DFT results

With r2SCAN meta-GGA, we obtain for LuO19Ta7 (P-6c2, no. 188) a volume of 12.3 Å^3/atom. With HSE06 with spin-orbit coupling where it matters, averaged at 300 K, we obtain for Zn2SnP2Te (I-4m2) a ⟨m_h*⟩ (HSE06) of 0.35 m_e. Calculations on NaSbSe2 (C2/c, no. 15) (carriers: both) with HSE06 hybrid DFT (remark: or more) yield a m_e* (HSE06, heaviest direction) of 50 m_e and a largest effective mass over electrons and holes and all directions in HSE06 of 50 m_e. Calculations on Be3TiO5 (P21) with r2SCAN meta-GGA yield a net magnetization of 0.00 μB per atom. With r2SCAN, with independent particles, we obtain for Nb3VN4 (P-6m2) an imaginary part of the film's refractive index at 365 nm of 2.25 and a 365 nm refractive index (RI) of the film of 3.72. Calculations on SSeSi (P3_221, no. 154) with r2SCAN meta-GGA yield a volume of 40.0 Å^3/atom. With r2SCAN meta-GGA, we obtain for B8CaO16Sr3 (P-1, no. 2) a high-frequency dielectric constant of 2.73, a frequency of the lowest-lying optic mode at the zone centre of 55 cm⁻¹ and a highest zone-centre phonon wavenumber with the longitudinal-optical (LO) correction of 1444 cm⁻¹. Calculations on Be10N2O7 (R3m, no. 160) (temperature: 300, grain: 20) with r2SCAN meta-GGA yield a c-axis lattice thermal conductivity at 300 K from the Boltzmann transport equation with r2SCAN of 57.63 W/mK. Calculations on BBeGaO4 (R3, no. 146) (temperature: 300) with r2SCAN meta-GGA yield a c-axis lattice thermal conductivity at 300 K from the Boltzmann transport equation with r2SCAN of 28.71 W/mK. With r2SCAN+rVV10, we obtain for a (0001)-oriented surface of tungsten diselenide (R3m, no. 160) an E_surf of 0.19 J/m². Calculations on BiCuO2 (P2_1/m, no. 11) with DD-RSH-CAM with spin-orbit coupling yield a calculated excess of the smallest direct bandgap over the fundamental bandgap at the DD-RSH-CAM level of 0.32 eV. Calculations on Ga4O8Sn (C2/m, no. 12) with perturbation theory (r2SCAN) yield a high-frequency dielectric constant used as input to AMSET of 3.6. Calculations on Na2PdH4 (I4/mmm) with r2SCAN meta-GGA yield a volumetric mass density of 2.89 g cm⁻³, an E_compound − E_competing phases of -20 meV/atom and a crystal binding energy relative to isolated atoms of 2.55 eV atom⁻¹. With r2SCAN meta-GGA, we obtain for In3O6Sn (Ia-3, no. 206) an optical transmission window width above the lowest-energy plasmon of 3.01 eV, an energy width of the hyperbolic regime of 0.00 eV, a CIE 1976 a,b chroma of 24, a CIE L* of 14, a CIE a* of 13 and a b* component in CIE L*a*b* color space of -20. With r2SCAN+U with the gap of HSE06, with independent particles, we obtain for CoCuO2 delafossite (gap: HSE06) an absorber thickness for OD = 3 at λ = 193 nm of 64 nm, a 193 nm refractive index (RI) of the film of 1.71 and an imaginary part of the film's refractive index at 193 nm of 1.69. With r2SCAN+rVV10, we obtain for the (021) surface of Ba2MgAsP (Cmc21) (remark: may be polar) an E_surf of 0.78 J/m².